First-principles data

the gas-phase reaction SiF$_4$ + CH$_3$OH → SiF$_3$OCH$_3$ + HF was studied in transition-state theory with Eckart tunneling on r2SCAN-D4//ωB97X-D3(BJ) (remark: the same calculation in ωB97M-V missed its lab check on rates), where its log10 of the rate constant in cm³ molecule⁻¹ s⁻¹ (100 °C, high-pressure limit) equals -23.2, its log10 of the rate constant in cm³ molecule⁻¹ s⁻¹ (200 °C, high-pressure limit) equals -21.2, its log10 of the rate constant in cm³ molecule⁻¹ s⁻¹ (300 °C, high-pressure limit) equals -19.8 and its log10 of the rate constant in cm³ molecule⁻¹ s⁻¹ (400 °C, high-pressure limit) equals -18.9. Within transition-state theory with Eckart tunneling on PBE0-D3(BJ)//ωB97X-D3(BJ), the ligand-exchange channel of the gas-phase Ga(CH$_3$)$_3$ + SiH$_3$N(CH$_3$)$_2$ reaction leading to Ga(N(CH$_3$)$_2$)(CH$_3$)$_2$ + SiH$_3$CH$_3$ (remark: not checked against measurements) is found to have a log10 of the rate constant in cm³ molecule⁻¹ s⁻¹ (100 °C, high-pressure limit) of -23.5, a log10 of the rate constant in cm³ molecule⁻¹ s⁻¹ (200 °C, high-pressure limit) of -21.9, a log10 of the rate constant in cm³ molecule⁻¹ s⁻¹ (300 °C, high-pressure limit) of -20.9 and a log10 of the rate constant in cm³ molecule⁻¹ s⁻¹ (400 °C, high-pressure limit) of -20.1. the protolytic ligand substitution of WF6(g) with (CH3)2NNH2(g) that produces W(CH3N(CH3)NH)F5(g) and releases HF(g) was studied in transition-state theory with Eckart tunneling on ωB97M-V//ωB97X-D3(BJ) (remark: this method missed its lab check on rates), where its log10 of the rate constant in cm³ molecule⁻¹ s⁻¹ (100 °C, high-pressure limit) equals -24.9, its log10 of the rate constant in cm³ molecule⁻¹ s⁻¹ (200 °C, high-pressure limit) equals -22.9, its log10 of the rate constant in cm³ molecule⁻¹ s⁻¹ (300 °C, high-pressure limit) equals -21.6 and its log10 of the rate constant in cm³ molecule⁻¹ s⁻¹ (400 °C, high-pressure limit) equals -20.6. the gas-phase reaction HfCpCl3 + Si(NH2)3 → HfCpCl2 + SiCl(NH2)3 (second reactant: a molecular model of a K centre, which is a threefold Si with an unpaired electron; surface modeled: silicon nitride) was studied in transition-state theory with Eckart tunneling on PW6B95-D3(BJ)//ωB97X-D3(BJ) (remark: not checked against measurements; another of the model's groups binds in the highest saddle, which may lie too low; a far lower saddle may exist; overstated, as the saddle lies below the reactants; strong spin-orbit coupling is left out), where its log10 of the rate constant in cm³ molecule⁻¹ s⁻¹ (100 °C, high-pressure limit) equals -15.3, its log10 of the rate constant in cm³ molecule⁻¹ s⁻¹ (200 °C, high-pressure limit) equals -15.7, its log10 of the rate constant in cm³ molecule⁻¹ s⁻¹ (300 °C, high-pressure limit) equals -15.9 and its log10 of the rate constant in cm³ molecule⁻¹ s⁻¹ (400 °C, high-pressure limit) equals -16.0. the gas-phase oxidative addition IrCp(CO) + NH3 → IrH(NH2)Cp(CO) was studied in transition-state theory with Eckart tunneling on ωB97M-V//ωB97X-D3(BJ) (remark: this method missed its lab check on rates; needs a change of spin, so may be far slower; overstated, as the saddle lies below the reactants; may be far slower at low pressure; strong spin-orbit coupling is left out), where its log10 of the rate constant in cm³ molecule⁻¹ s⁻¹ (100 °C, singlet path, high-pressure limit) equals -9.3, its log10 of the rate constant in cm³ molecule⁻¹ s⁻¹ (200 °C, singlet path, high-pressure limit) equals -9.8, its log10 of the rate constant in cm³ molecule⁻¹ s⁻¹ (300 °C, singlet path, high-pressure limit) equals -10.4 and its log10 of the rate constant in cm³ molecule⁻¹ s⁻¹ (400 °C, singlet path, high-pressure limit) equals -10.9. the ligand redistribution WF$_6$(g) + Si$_2$H$_6$(g) → WHF$_5$(g) + SiH$_3$SiH$_2$F(g) was studied in transition-state theory with Eckart tunneling on PBE0-D3(BJ)//ωB97X-D3(BJ) (remark: not checked against measurements), where its log10 of the rate constant in cm³ molecule⁻¹ s⁻¹ (100 °C, high-pressure limit) equals -29.5, its log10 of the rate constant in cm³ molecule⁻¹ s⁻¹ (200 °C, high-pressure limit) equals -26.2, its log10 of the rate constant in cm³ molecule⁻¹ s⁻¹ (300 °C, high-pressure limit) equals -24.0 and its log10 of the rate constant in cm³ molecule⁻¹ s⁻¹ (400 °C, high-pressure limit) equals -22.5. Within transition-state theory with Eckart tunneling on r2SCAN-D4//ωB97X-D3(BJ), the gas-phase reaction Hf(CH3)2Cp2 + SiF(OH)(OSiH3)2 → Hf(OSiF(OSiH3)2)(CH3)2Cp + CpH (second reactant: a molecular model of a silanol beside a fluoride; surface modeled: silica) (remark: not checked against measurements; part of the path wasn't followed, so the barrier may be higher) is found to have a log10 of the rate constant in cm³ molecule⁻¹ s⁻¹ (100 °C, high-pressure limit) of -23.0, a log10 of the rate constant in cm³ molecule⁻¹ s⁻¹ (200 °C, high-pressure limit) of -21.8, a log10 of the rate constant in cm³ molecule⁻¹ s⁻¹ (300 °C, high-pressure limit) of -21.0 and a log10 of the rate constant in cm³ molecule⁻¹ s⁻¹ (400 °C, high-pressure limit) of -20.4. the ligand redistribution HfF$_4$(g) + Si$_2$H$_6$(g) → HfHF$_3$(g) + SiH$_3$SiH$_2$F(g) was studied in transition-state theory with Eckart tunneling on PBE0-D3(BJ)//ωB97X-D3(BJ) (remark: not checked against measurements), where its log10 of the rate constant in cm³ molecule⁻¹ s⁻¹ (100 °C, high-pressure limit) equals -27.0, its log10 of the rate constant in cm³ molecule⁻¹ s⁻¹ (200 °C, high-pressure limit) equals -24.2, its log10 of the rate constant in cm³ molecule⁻¹ s⁻¹ (300 °C, high-pressure limit) equals -22.5 and its log10 of the rate constant in cm³ molecule⁻¹ s⁻¹ (400 °C, high-pressure limit) equals -21.2. the gas-phase formation of CH$_3$N(CH$_3$)SiH$_2$SiH$_3$ and H$_2$ from SiH$_3$N(CH$_3$)$_2$ and SiH$_4$ by silylation was studied in transition-state theory with Eckart tunneling on CCSD(T)//ωB97X-D3(BJ) (remark: not checked against measurements), where its log10 of the rate constant in cm³ molecule⁻¹ s⁻¹ (100 °C, high-pressure limit) equals -47.3, its log10 of the rate constant in cm³ molecule⁻¹ s⁻¹ (200 °C, high-pressure limit) equals -40.3, its log10 of the rate constant in cm³ molecule⁻¹ s⁻¹ (300 °C, high-pressure limit) equals -35.6 and its log10 of the rate constant in cm³ molecule⁻¹ s⁻¹ (400 °C, high-pressure limit) equals -32.3. gas-phase abstraction from GeCl$_4$ by SiH$_3$ to form GeCl$_3$ and SiH$_3$Cl was studied in transition-state theory with Eckart tunneling on ωB97M-V//ωB97X-D3(BJ), where its log10 of the rate constant in cm³ molecule⁻¹ s⁻¹ (100 °C, high-pressure limit) equals -15.9, its log10 of the rate constant in cm³ molecule⁻¹ s⁻¹ (200 °C, high-pressure limit) equals -15.1, its log10 of the rate constant in cm³ molecule⁻¹ s⁻¹ (300 °C, high-pressure limit) equals -14.6 and its log10 of the rate constant in cm³ molecule⁻¹ s⁻¹ (400 °C, high-pressure limit) equals -14.2. the gas-phase reaction MoCl5 + SiH(OSiH3)3 → Mo(Si(OSiH3)3)Cl4 + HCl (second reactant: a molecular model of a hydride; surface modeled: silica) was studied in transition-state theory with Eckart tunneling on PW6B95-D3(BJ)//ωB97X-D3(BJ) (remark: not checked against measurements; another of the model's groups binds in the highest saddle, which may lie too low), where its log10 of the rate constant in cm³ molecule⁻¹ s⁻¹ (100 °C, high-pressure limit) equals -23.8, its log10 of the rate constant in cm³ molecule⁻¹ s⁻¹ (200 °C, high-pressure limit) equals -22.2, its log10 of the rate constant in cm³ molecule⁻¹ s⁻¹ (300 °C, high-pressure limit) equals -21.1 and its log10 of the rate constant in cm³ molecule⁻¹ s⁻¹ (400 °C, high-pressure limit) equals -20.3. the ligand redistribution IrF$_6$(g) + SiCl$_4$(g) → IrClF$_5$(g) + SiCl$_3$F(g) was studied in transition-state theory with Eckart tunneling on r2SCAN-D4//ωB97X-D3(BJ) (remark: not checked against measurements; strong spin-orbit coupling is left out), where its log10 of the rate constant in cm³ molecule⁻¹ s⁻¹ (100 °C, high-pressure limit) equals -30.9, its log10 of the rate constant in cm³ molecule⁻¹ s⁻¹ (200 °C, high-pressure limit) equals -27.0, its log10 of the rate constant in cm³ molecule⁻¹ s⁻¹ (300 °C, high-pressure limit) equals -24.5 and its log10 of the rate constant in cm³ molecule⁻¹ s⁻¹ (400 °C, high-pressure limit) equals -22.8. the addition channel of the gas-phase WOF$_4$ + SiH$_4$ reaction leading to WH(SiH$_3$O)F$_4$ was studied in transition-state theory with Eckart tunneling on r2SCAN-D4//ωB97X-D3(BJ) (remark: not checked against measurements; may be far slower at low pressure), where its log10 of the rate constant in cm³ molecule⁻¹ s⁻¹ (100 °C, high-pressure limit) equals -27.1, its log10 of the rate constant in cm³ molecule⁻¹ s⁻¹ (200 °C, high-pressure limit) equals -24.1, its log10 of the rate constant in cm³ molecule⁻¹ s⁻¹ (300 °C, high-pressure limit) equals -22.1 and its log10 of the rate constant in cm³ molecule⁻¹ s⁻¹ (400 °C, high-pressure limit) equals -20.7. Within transition-state theory with Eckart tunneling on r2SCAN-D4//ωB97X-D3(BJ), the gas-phase formation of Ir(SiH$_3$)(CO)$_4$ and SiH$_4$ from IrH(CO)$_4$ and Si$_2$H$_6$ by silylation (remark: not checked against measurements) is found to have a log10 of the rate constant in cm³ molecule⁻¹ s⁻¹ (100 °C, high-pressure limit) of -44.2, a log10 of the rate constant in cm³ molecule⁻¹ s⁻¹ (200 °C, high-pressure limit) of -37.7, a log10 of the rate constant in cm³ molecule⁻¹ s⁻¹ (300 °C, high-pressure limit) of -33.5 and a log10 of the rate constant in cm³ molecule⁻¹ s⁻¹ (400 °C, high-pressure limit) of -30.5. the ligand-exchange channel of the gas-phase TaI$_5$ + SiH$_3$N(CH$_3$)$_2$ reaction leading to Ta(N(CH$_3$)$_2$)I4 + SiH$_3$I was studied in transition-state theory with Eckart tunneling on r2SCAN-D4//ωB97X-D3(BJ) (remark: not checked against measurements), where its log10 of the rate constant in cm³ molecule⁻¹ s⁻¹ (100 °C, high-pressure limit) equals -24.4, its log10 of the rate constant in cm³ molecule⁻¹ s⁻¹ (200 °C, high-pressure limit) equals -22.7, its log10 of the rate constant in cm³ molecule⁻¹ s⁻¹ (300 °C, high-pressure limit) equals -21.6 and its log10 of the rate constant in cm³ molecule⁻¹ s⁻¹ (400 °C, high-pressure limit) equals -20.8. the gas-phase protolysis Ru(CH3)Cp(CO)2 + CH3OH → Ru(CH3O)Cp(CO)2 + CH4 was studied in transition-state theory with Eckart tunneling on PW6B95-D3(BJ)//ωB97X-D3(BJ) (remark: the same calculation in ωB97M-V missed its lab check on rates), where its log10 of the rate constant in cm³ molecule⁻¹ s⁻¹ (100 °C, high-pressure limit) equals -42.9, its log10 of the rate constant in cm³ molecule⁻¹ s⁻¹ (200 °C, high-pressure limit) equals -36.9, its log10 of the rate constant in cm³ molecule⁻¹ s⁻¹ (300 °C, high-pressure limit) equals -32.9 and its log10 of the rate constant in cm³ molecule⁻¹ s⁻¹ (400 °C, high-pressure limit) equals -30.1.